Calculated properties

According to r2SCAN50, monoclinic As₂Ba₄NPZn₂ (space group Pm) (biaxial ε∥ = -1%, (001) plane) has a computed Eg^dir of 3.320 eV.
According to DSH, rhombohedral CdH₁₂O₉Te (space group R3) (at a pressure of 3 GPa) has a computed Eg^dir of 7.857 eV.
According to GLLB-SC, triclinic Cl₁₀H₆Pb₄Si₄ (space group P1̄) (under uniaxial strain of -3.6% in the [100] direction, other dimensions fixed) has a computed Eg^dir of 3.373 eV.
At the PBE0 level, trigonal Hg₃S₂Te₂Zn (space group P3m1) (remark: doubtful: the run may have ended in a false, metastable or unconverged electronic or spin state) shows a computed Eg^dir of 0.596 eV.
According to r2SCAN50, monoclinic K₄NiPdSe₄ (space group C2/m) (in the K₄NiPdTe₄ lattice) has a computed Eg^dir of 4.117 eV.
At the HSE level, 2H-NiO₃Sr (+1.5% axial strain in the [11̄00] direction) shows a computed Eg^dir of 3.302 eV, a hole eff. mass (directional harmonic avg.) of 2.380 m0, an E_strained − E_unstrained of 1.316 meV per atom and a uniaxial stress σ (positive in tension) of 2.337 GPa.
According to r²SCAN, Cd7Se3Te4 (space group R3m) has a computed Eg^dir of 0.596 eV.
At the LAK level, anticotunnite Li₂O shows a computed Eg^dir of 7.124 eV.
According to GW (G₀W₀@r2SCAN), Al2Se3 (space group Pna21) (+1.6% uniaxial strain along [100]) has a computed Eg^dir of 2.057 eV. When unstrained Al2Se3 (wurtzite, P63mc) is measured, the band gap is 3.1 eV (298 K).
According to revPBE0, trigonal Mg₈SSe₇ (space group P3m1) (-4.5% biaxial strain parallel to (0001), zero out-of-plane strain) has a computed Eg^dir of 4.781 eV.
According to GGA-PBEsol, trigonal Fe₂MgO₉Sr₃ (space group P3̄m1) (biaxial ε∥ = -1.5%, (0001) plane) has a computed Eg^dir of 0.617 eV.
According to HSE, cubic Cs₃HO₄S (space group P4̄3m) has a computed Eg^dir of 4.108 eV, a polycrystalline shear modulus in the Voigt-Reuss-Hill approximation of 10.64 GPa, a Hill-averaged Young's modulus of 26.87 GPa, a stiffness matrix element C11 of 34.06 GPa, a stiffness matrix element C12 of 11.30 GPa and a stiffness matrix element C44 of 10.17 GPa.